Calculated properties

TmMn2 intermetallic (P6_3/mmc)
functional: r2SCAN
interband ε2 (3 eV): 11
interband ε2 (5 eV): 6.1

MgIn (Pmma)
functional: r2SCAN
interband ε2 (0.5 eV): 132
interband ε2 (0.75 eV): 79
interband ε2 (1 eV): 42
interband ε2 (1.25 eV): 20
interband ε2 (1.5 eV): 21
interband ε2 (2 eV): 22

Mg6Sn5Bi intermetallic (Immm)
functional: r2SCAN
interband ε2 (3 eV): 14
interband ε2 (5 eV): 2.7

Y3Ag2Zn7 (R-3m)
functional: r2SCAN
interband ε2 (3 eV): 9.5
interband ε2 (5 eV): 8.6

CaCu2Sb2 (I4/mmm)
functional: r2SCAN
interband ε2 (3 eV): 14
interband ε2 (5 eV): 6.5

CuAgAl (C2/m)
functional: r2SCAN
interband ε2 (0.5 eV): 46
interband ε2 (0.75 eV): 16
interband ε2 (1 eV): 14
interband ε2 (1.25 eV): 15
interband ε2 (1.5 eV): 15
interband ε2 (2 eV): 21

barium copper gallium germanide (BaCuGaGe2) (I-4m2)
functional: r2SCAN
interband ε2 (0.5 eV): 74
interband ε2 (0.75 eV): 34
interband ε2 (1 eV): 24
interband ε2 (1.25 eV): 23
interband ε2 (1.5 eV): 23
interband ε2 (2 eV): 24

La4PdPt2 intermetallic (C2/m)
functional: r2SCAN
interband ε2 (3 eV): 7.3
interband ε2 (5 eV): 8.1

Nb4Ge2CN (P-3m1)
functional: r2SCAN
interband ε2 (3 eV): 17
interband ε2 (5 eV): 10

Mg3Au intermetallic (P-3c1)
functional: r2SCAN
interband ε2 (0.5 eV): 53
interband ε2 (0.75 eV): 36
interband ε2 (1 eV): 31
interband ε2 (1.25 eV): 33
interband ε2 (1.5 eV): 36
interband ε2 (2 eV): 22

strontium magnesium iridium germanide (Sr2MgIr4Ge3) (P-4m2)
functional: r2SCAN
interband ε2 (3 eV): 11
interband ε2 (5 eV): 5.0

YScAg2 intermetallic (P4/mmm)
functional: r2SCAN
interband ε2 (3 eV): 7.3
interband ε2 (5 eV): 6.5